Calculations on the W-C pair (W_Hf–C_O) in m-hafnium(IV) oxide (charge -2, spin 1, on the O site with 4 Hf at a mean 2.20 Å, about C1 symmetry, nucleus: Hf with 6 O at 2.06 to 2.28 Å and 1 C at 2.17 Å, 3.24 Å from the atom with the most spin) with HSE (remark: hardly checked against measurements for such a metal; the isotropic part lacks core polarization) yield an isotropic ¹⁷⁷Hf hyperfine coupling a of 17.2 MHz and an axial ¹⁷⁷Hf hyperfine coupling b (A∥ = a + 2b) of 0.73 MHz.